Computed values

The etch step *RuOF + *F → RuOF2(g) (the Ru is an adatom, and takes F from the terrace) on Ru(0001) with 1.0×10¹⁴ cm⁻² F adsorbed on the terrace (lateral cell area of 1.01 nm²) was studied in r2SCAN+rVV10, where its Ru-F separation at the saddle point (bond formed in the reaction) equals 2.64 Å, its Ru–F distance at the saddle point, shorter of two bonds broken by the reaction equals 3.25 Å, its r‡(Ru-F), longer of two cleaved bonds equals 5.46 Å and its lower limit of the imaginary vibrational frequency at the transition state equals 139 cm-1.